Simulation summary

Q: What does LC-ωPBE-D3(BJ)/SMD//B3LYP-D4 give for the aqueous cleavage of the Ge-O bond of Ge(GeH3)2(OH)-OGeH3 (a cluster model of germanium's native oxide) by HF with H3O⁺ (3 extra explicit H2O, [preassociated etchant] = 1 M, direct route, no adduct) (remark: this method missed its lab check; a lower path may exist)?
A: The Gibbs energy barrier at 25 °C (largest rise from the reactants or any minimum reached first, even off the path) is 20.1 kJ/mol and the log10 of the Eyring rate per bond in s⁻¹ (25 °C, 1 mol/L of preassociated etchant) is 9.3.

Q: What does LC-ωPBE-D3(BJ)/SMD//B3LYP-D4 give for the cleavage of the Si–Ge bond by aqueous F⁻ in the SiH2(GeH3)-GeH3 cluster model of SiGe (no additional explicit waters, 1 M etchant, associative pathway) (remark: this method missed its lab check; rough, as its top isn't a saddle; with so few waters the barrier may be far off; ωB97M-V's barriers for Ge and SiGe are far above those from measured etch rates)?
A: The Gibbs energy barrier at 25 °C (largest rise from the reactants or any minimum reached first) is 38.3 kJ/mol and the log10 of the Eyring rate per bond in s⁻¹ (25 °C, 1 mol/L of etchant) is 6.1.

Task: estimate the r2SCAN-D4/SMD//B3LYP-D4 result for the aqueous cleavage of the Sn-O bond of Sn(CH3)(OH)2-OSn(OH)2CH3 (a cluster model of a tin-oxo resist) by Cl⁻ (3 additional explicit waters, etchant concentration 1 mol/L, via initial coordination of the entering group to the metal) (remark: this method missed its lab check; the metal has fewer neighbors than in many solids, so may react far more easily than its film; the metal may hold too few waters; ωB97M-V's barriers on metals are below measured ones; forms with a further bridge, which can be much lower, were left out).
Answer: Gibbs energy barrier at 25 °C (largest rise from the reactants or any minimum reached first) 28.0 kJ/mol and log10 of the Eyring rate per bond in s⁻¹ (25 °C, 1 mol/L of etchant) 7.9

Q: What does LC-ωPBE-D3(BJ)/SMD//B3LYP-D4 give for Si(OH)3–CH3 + H3O⁺(aq) (Si–C acid hydrolysis, low-k OSG cluster model) (with 6 extra water molecules treated explicitly, 1 mol L⁻¹ etchant, via a dissociative pathway) (remark: this method missed its lab check; probably too high, as the hydronium must stay beside the bond)?
A: The Gibbs energy barrier at 25 °C (largest rise from the reactants or any minimum reached first) is 175.7 kJ/mol and the log10 of the Eyring rate per bond in s⁻¹ (25 °C, 1 mol/L of etchant) is -18.0.

Q: What does PBE0-D3(BJ)/SMD//B3LYP-D4 give for the aqueous SiF3-OSi(OH)3 + OH⁻ reaction (Si–O cleavage, SiO2 cluster model) (2 additional explicit water molecules, 1 M etchant, associative mechanism) (remark: this method missed its lab check)?
A: The Gibbs energy barrier at 25 °C (largest rise from the reactants or any minimum reached first) is 73.7 kJ/mol and the log10 of the Eyring rate per bond in s⁻¹ (25 °C, 1 mol/L of etchant) is -0.1.

Task: estimate the r2SCAN-D4/SMD//B3LYP-D4 result for the aqueous cleavage of the Ge-Ge bond of GeH-Ge at a corner of a ten-atom cage cut from germanium and capped with H, as on a (111) face (a cluster model of germanium) by F⁻ (with 3 extra explicit water molecules and 1 M etchant, via a direct route with no adduct, other than the lowest route identified) (remark: this method missed its lab check; rough, as a constrained structure stands in for a saddle; ωB97M-V's barriers for Ge and SiGe are far above those from measured etch rates).
Answer: Gibbs energy barrier at 25 °C (largest rise from the reactants or any minimum reached first) 152.4 kJ/mol

Task: estimate the LC-ωPBE-D3(BJ)/SMD//B3LYP-D4 result for the aqueous cleavage of the Ge-Ge bond of GeH2(OH)-GeH3 (a cluster model of germanium) by water (helped by NH3) (3 further explicit waters, etchant at 1 mol/L, an alternative to the lowest path found, direct path with no adduct) (remark: this method missed its lab check; ωB97M-V's barriers for Ge and SiGe are far above those from measured etch rates).
Answer: Gibbs energy barrier at 25 °C (largest rise from the reactants or any minimum reached first) 122.7 kJ/mol

Q: What does PBE0-D3(BJ)/SMD//B3LYP-D4 give for the aqueous cleavage of the Zn-Se bond of Zn(OH)(H2O)2-SeH (a cluster model of ZnSe) by H3PO4 (3 further explicit waters, etchant at 1 mol/L, a path on which the metal first binds the new group) (remark: this method missed its lab check; the metal has fewer neighbors than in many solids, so may react far more easily than its film; the metal may hold too few waters; ωB97M-V's barriers on metals are below measured ones)?
A: The Gibbs energy barrier at 25 °C (largest rise from the reactants or any minimum reached first) is 57.8 kJ/mol and the log10 of the Eyring rate per bond in s⁻¹ (25 °C, 1 mol/L of etchant) is 2.7.

Task: estimate the r2SCAN-D4/SMD//B3LYP-D4 result for the oxidative attack of aqueous H2O2, together with HCl, on the Ge–Si bond of the SiGe model cluster GeH3-SiH3 (1 mol dm⁻³ preassociated etchant, 3 further water molecules treated explicitly, oxidation in one elementary step) (remark: this method missed its lab check; another saddle is lower in this method; ωB97M-V's barriers for Ge and SiGe are far above those from measured etch rates).
Answer: Gibbs energy barrier at 25 °C (largest rise from the reactants or any minimum reached first) 107.9 kJ/mol and log10 of the Eyring rate per bond in s⁻¹ (25 °C, 1 mol/L of preassociated etchant) -6.1

Q: What does PBE0-D3(BJ)/SMD//B3LYP-D4 give for the aqueous cleavage of the Si-O bond of SiF3-OAl(OH)2(H2O) (a cluster model of a silicate of Al) by acid hydrolysis with H3O⁺ (3 further explicit waters, etchant at 1 mol/L, associative path) (remark: this method missed its lab check; the metal has fewer neighbors than in many solids, so may react far more easily than its film; the metal may hold too few waters; forms with a further bridge, which can be much lower, were left out)?
A: The Gibbs energy barrier at 25 °C (largest rise from the reactants or any minimum reached first) is 42.3 kJ/mol and the log10 of the Eyring rate per bond in s⁻¹ (25 °C, 1 mol/L of etchant) is 5.4.

Task: estimate the ωB97M-V/C-PCM//B3LYP-D4 result for the aqueous oxidation of the Ge-H bond of Ge(GeH3)2(OH)-H (a cluster model of germanium) by HO2⁻ (3 further explicit waters, etchant at 1 mol/L, one-step oxidation) (remark: this method missed its lab check; probably too high, as this functional overestimates saddles with a long O-O bond; ωB97M-V's barriers for Ge and SiGe are far above those from measured etch rates).
Answer: Gibbs energy barrier at 25 °C (largest rise from the reactants or any minimum reached first) 109.0 kJ/mol and log10 of the Eyring rate per bond in s⁻¹ (25 °C, 1 mol/L of etchant) -6.3

Task: estimate the LC-ωPBE-D3(BJ)/SMD//B3LYP-D4 result for the aqueous cleavage of the Si-O bond of Si(OH)-O at a corner of the cube Si8O12, whose other corners bear H (a cluster model of SiO2) by HF with H3O⁺ (3 further explicit waters, etchant at 1 mol/L, its parts already together, an alternative to the lowest path found, associative path) (remark: this method missed its lab check).
Answer: Gibbs energy barrier at 25 °C (largest rise from the reactants or any minimum reached first) 76.2 kJ/mol

Q: What does r2SCAN-D4/SMD//B3LYP-D4 give for HCl-induced Ga–O cleavage of Ga(OH)2(H2O)–OZn(OH)(H2O)2 in the aqueous phase (cluster representing an oxide of In, Ga, Zn or Sn, such as IGZO or ITO) (microsolvated by 3 additional H2O, c(preassociated etchant) = 1 mol/L, entering ligand first adds to the metal center) (remark: this method missed its lab check; the metal has fewer neighbors than in many solids, so may react far more easily than its film; the metal may hold too few waters; ωB97M-V's barriers on metals are below measured ones; forms with a further bridge, which can be much lower, were left out)?
A: The Gibbs energy barrier at 25 °C (largest rise from the reactants or any minimum reached first) is 47.6 kJ/mol and the log10 of the Eyring rate per bond in s⁻¹ (25 °C, 1 mol/L of preassociated etchant) is 4.4.

Q: What does PBE0-D3(BJ)/SMD//B3LYP-D4 give for the aqueous cleavage of the Si-Si bond of Si(OH)3-Si(GeH3)3 (a cluster model of SiGe) by HF2⁻ (3 further explicit waters, etchant at 1 mol/L, associative path) (remark: this method missed its lab check)?
A: The Gibbs energy barrier at 25 °C (largest rise from the reactants or any minimum reached first) is 54.2 kJ/mol and the log10 of the Eyring rate per bond in s⁻¹ (25 °C, 1 mol/L of etchant) is 3.3.

Q: What does ωB97M-V/SMD//B3LYP-D4 give for the aqueous cleavage of the Si-O bond of Si(OSiH3)(OH)2-OH (a cluster model of SiO2) by H3PO4 with H3O⁺ (3 further explicit waters, etchant at 1 mol/L, its parts already together, an alternative to the lowest path found, associative path) (remark: this method missed its lab check)?
A: The Gibbs energy barrier at 25 °C (largest rise from the reactants or any minimum reached first) is 68.7 kJ/mol.

Task: estimate the r2SCAN-D4/SMD//B3LYP-D4 result for HF attack on cluster-modeled low-k organosilicate (Si(CH3)(OH)2-CH3) in water with Si-C bond rupture (with 3 extra water molecules treated explicitly, 1 mol L⁻¹ etchant, via a dissociative pathway) (remark: this method missed its lab check).
Answer: Gibbs energy barrier at 25 °C (largest rise from the reactants or any minimum reached first) 145.9 kJ/mol and log10 of the Eyring rate per bond in s⁻¹ (25 °C, 1 mol/L of etchant) -12.8

Task: estimate the ωB97M-V/C-PCM//B3LYP-D4 result for the cleavage of the Si–Br bond in the Si(SiH3)3–Br cluster model of halogen-etched silicon by HF2⁻ in aqueous solution (no additional explicit waters, 1 M etchant, associative pathway) (remark: this method missed its lab check; rough, as its top isn't a saddle; with so few waters the barrier may be far off).
Answer: Gibbs energy barrier at 25 °C (largest rise from the reactants or any minimum reached first) 23.1 kJ/mol and log10 of the Eyring rate per bond in s⁻¹ (25 °C, 1 mol/L of etchant) 8.7

Q: What does PBE0-D3(BJ)/SMD//B3LYP-D4 give for the aqueous cleavage of the Si-O bond of Si(OH)3-OPO(OH)2 (a cluster model of phosphosilicate glass) by HF with H3PO4 (associative mechanism, 3 additional explicit waters, preformed etchant complex at 1 mol/L) (remark: this method missed its lab check)?
A: The Gibbs energy barrier at 25 °C (largest rise from the reactants or any minimum reached first) is 42.2 kJ/mol and the log10 of the Eyring rate per bond in s⁻¹ (25 °C, 1 mol/L of preassociated etchant) is 5.4.

Task: estimate the ωB97M-V/C-PCM//B3LYP-D4 result for the cleavage of the Si–N bond of the silicon nitride cluster model Si(OH)3-NH2 by HF in aqueous solution (6 additional explicit water molecules, 1 M etchant, associative mechanism) (remark: this method missed its lab check; ωB97M-V's Si-N barriers are far below those from measured etch rates).
Answer: Gibbs energy barrier at 25 °C (largest rise from the reactants or any minimum reached first) 31.8 kJ/mol and log10 of the Eyring rate per bond in s⁻¹ (25 °C, 1 mol/L of etchant) 7.2

Q: What does ωB97M-V/SMD//B3LYP-D4 give for the aqueous-phase hydrolysis of the Ge-Si linkage by H3O⁺ in the GeH2(OH)-SiH3 cluster representing SiGe (3 extra explicit H2O, [etchant] = 1 M, direct route, no adduct) (remark: this method missed its lab check; probably too high, as the hydronium must stay beside the bond; ωB97M-V's barriers for Ge and SiGe are far above those from measured etch rates)?
A: The Gibbs energy barrier at 25 °C (largest rise from the reactants or any minimum reached first) is 200.6 kJ/mol, the log10 of the Eyring rate per bond in s⁻¹ (25 °C, 1 mol/L of etchant) is -22.4 and the log10 of the second-order Eyring rate constant per bond in L mol⁻¹ s⁻¹ (25 °C, dilute limit) is -22.4.

Task: estimate the r2SCAN-D4/SMD//B3LYP-D4 result for the aqueous cleavage of the Si-N bond of Si(SiH3)3-NHSiH3 (a cluster model of silicon-rich nitride) by water (+3 explicit H2O, pure H2O, direct, no adduct, not the lowest path found) (remark: this method missed its lab check; ωB97M-V's Si-N barriers are far below those from measured etch rates).
Answer: Gibbs energy barrier at 25 °C (largest rise from the reactants or any minimum reached first) 87.6 kJ/mol

Task: estimate the ωB97M-V/SMD//B3LYP-D4 result for aqueous Si-Si bond cleavage of SiHF-Si by F⁻ plus NH4⁺, ten-atom silicon cage capped with H, edge site, as on the (100) face (cluster model) (associative mechanism, 3 additional explicit waters, preformed etchant complex at 1 mol/L) (remark: this method missed its lab check; B3LYP-D4 and ωB97M-V disagree, so the saddle may be misplaced).
Answer: Gibbs energy barrier at 25 °C (largest rise from the reactants or any minimum reached first) 53.4 kJ/mol and log10 of the Eyring rate per bond in s⁻¹ (25 °C, 1 mol/L of preassociated etchant) 3.4

Task: estimate the LC-ωPBE-D3(BJ)/SMD//B3LYP-D4 result for Si–Si bond oxidation in SiHF2-SiH3 (Si cluster model) by aqueous ClO⁻ (3 additional explicit water molecules, 1 M etchant, stepwise oxidation) (remark: this method missed its lab check; another path, with a much lower barrier, may be taken instead; a deeper minimum may come first, from which it would be higher; rough, as its top isn't a saddle; only the oxidant's O transfer was searched, and its Cl transfer may be much faster).
Answer: Gibbs energy barrier at 25 °C (largest rise from the reactants or any minimum reached first) 41.0 kJ/mol and log10 of the Eyring rate per bond in s⁻¹ (25 °C, 1 mol/L of etchant) 5.6

Task: estimate the LC-ωPBE-D3(BJ)/SMD//B3LYP-D4 result for Si–N bond cleavage by aqueous OH⁻ in the silicon nitride cluster model Si(NH2)2(OH)-NHSiH3 (6 additional explicit water molecules, 1 M etchant, associative mechanism) (remark: this method missed its lab check; ωB97M-V's Si-N barriers are far below those from measured etch rates).
Answer: Gibbs energy barrier at 25 °C (largest rise from the reactants or any minimum reached first) 57.4 kJ/mol and log10 of the Eyring rate per bond in s⁻¹ (25 °C, 1 mol/L of etchant) 2.7

Q: What does LC-ωPBE-D3(BJ)/SMD//B3LYP-D4 give for Ge-H bond oxidation by H2O2 with F⁻ ions in aqueous solution, GeH2(SiH3)-H cluster model of SiGe (1 mol dm⁻³ preassociated etchant, 3 further water molecules treated explicitly, oxidation in one elementary step) (remark: this method missed its lab check; B3LYP-D4 and ωB97M-V disagree, so the saddle may be misplaced; ωB97M-V's barriers for Ge and SiGe are far above those from measured etch rates)?
A: The Gibbs energy barrier at 25 °C (largest rise from the reactants or any minimum reached first) is 189.6 kJ/mol and the log10 of the Eyring rate per bond in s⁻¹ (25 °C, 1 mol/L of preassociated etchant) is -20.4.

Q: What does PBE0-D3(BJ)/SMD//B3LYP-D4 give for the aqueous oxidation of the Si-Ge bond of SiH(GeH3)2-GeH3 (a cluster model of SiGe) by H2SO5 (3 further explicit waters, etchant at 1 mol/L, its parts already together, one-step oxidation) (remark: this method missed its lab check; another saddle is lower in this method; ωB97M-V's barriers for Ge and SiGe are far above those from measured etch rates)?
A: The Gibbs energy barrier at 25 °C (largest rise from the reactants or any minimum reached first) is 127.4 kJ/mol and the log10 of the Eyring rate per bond in s⁻¹ (25 °C, 1 mol/L of preassociated etchant) is -9.5.

Task: estimate the ωB97M-V/C-PCM//B3LYP-D4 result for the aqueous cleavage of the Si-O bond of Si(OH)3-OSi(CH3)3 (a cluster model of a silylated oxide or low-k film) by HF (3 additional explicit water molecules, 1 M etchant, associative mechanism) (remark: this method missed its lab check).
Answer: Gibbs energy barrier at 25 °C (largest rise from the reactants or any minimum reached first) 80.7 kJ/mol and log10 of the Eyring rate per bond in s⁻¹ (25 °C, 1 mol/L of etchant) -1.3

Task: estimate the PBE0-D3(BJ)/SMD//B3LYP-D4 result for the aqueous-phase hydrolysis of the Ga-N linkage by H3O⁺ in the GaCl2(H2O)-NHGa(OH)2(H2O) cluster representing GaN (microsolvated by 3 additional H2O, c(etchant) = 1 mol/L, bond hydrolysis) (remark: this method missed its lab check; the metal has fewer neighbors than in many solids, so may react far more easily than its film; the metal may hold too few waters; ωB97M-V's barriers on metals are below measured ones; forms with a further bridge, which can be much lower, were left out).
Answer: Gibbs energy barrier at 25 °C (largest rise from the reactants or any minimum reached first) 77.0 kJ/mol and log10 of the Eyring rate per bond in s⁻¹ (25 °C, 1 mol/L of etchant) -0.7

Task: estimate the PBE0-D3(BJ)/SMD//B3LYP-D4 result for the aqueous cleavage of the Si-N bond of SiF3-NHSiH3 (a cluster model of silicon nitride) by water (6 further explicit waters, in pure water, an alternative to the lowest path found, associative path) (remark: this method missed its lab check; rough, as a constrained structure stands in for a saddle; ωB97M-V's Si-N barriers are far below those from measured etch rates).
Answer: Gibbs energy barrier at 25 °C (largest rise from the reactants or any minimum reached first) 27.3 kJ/mol

Task: estimate the LC-ωPBE-D3(BJ)/SMD//B3LYP-D4 result for hydrolysis of the Ge–Si bond in the SiGe cluster model Ge(SiH3)(OH)2-SiH3 by H2O in aqueous solution (adduct-free direct route in pure H₂O, 2 explicit waters in addition to the reactants) (remark: this method missed its lab check; ωB97M-V's barriers for Ge and SiGe are far above those from measured etch rates).
Answer: Gibbs energy barrier at 25 °C (largest rise from the reactants or any minimum reached first) 176.6 kJ/mol and log10 of the Eyring rate per bond in s⁻¹ (25 °C, in pure water) -18.1

Q: What does ωB97M-V/SMD//B3LYP-D4 give for the wet-etch step in which aqueous HF2⁻ and NH4⁺ together break the Ta-O bond of the Ta2O5 model TaO(OH)2-OTaO(OH)2 (1 M preassembled etchant plus 3 more explicit water molecules, initial binding of the incoming ligand at the metal, not the lowest channel identified) (remark: this method missed its lab check; the vibrations don't confirm a saddle; the metal has fewer neighbors than in many solids, so may react far more easily than its film; the metal may hold too few waters; ωB97M-V's barriers on metals are below measured ones; forms with a further bridge, which can be much lower, were left out)?
A: The Gibbs energy barrier at 25 °C (largest rise from the reactants or any minimum reached first) is 71.2 kJ/mol.

Q: What does PBE0-D3(BJ)/SMD//B3LYP-D4 give for the aqueous Si(OH)2F-OSi(OH)3 + HF2⁻ reaction (Si–O cleavage, SiO2 cluster model) (cluster-continuum, 1 added explicit waters, etchant at 1 M, addition–elimination via an adduct) (remark: this method missed its lab check; with so few waters the barrier may be far off)?
A: The Gibbs energy barrier at 25 °C (largest rise from the reactants or any minimum reached first) is 45.8 kJ/mol and the log10 of the Eyring rate per bond in s⁻¹ (25 °C, 1 mol/L of etchant) is 4.8.